compound, functional, remark, thermochemical threshold energy at 0 K [eV]
"dissociative attachment of a free electron to WH2Cl (gas phase, products WH2⁻ and Cl)", r²SCAN-D4//ωB97X-D3(BJ), not checked against measurements, 3.79